Simulation summary

| Formula | Space group | Method | V/N [Å^3/atom] |
|---|---|---|---|
| Nb5Se4 | I4/m | r2SCAN+rVV10 | 18.7 |
| rhombohedral GaGe6Te8 | R-3, #148 | r2SCAN+rVV10 | 29.6 |
| orthorhombic MgCd3Te4 | Amm2, #38 | r2SCAN+rVV10 | 34.3 |
| cubic TiPtZn2 | Fm-3m, #225 | DFT-r2SCAN | 14.3 |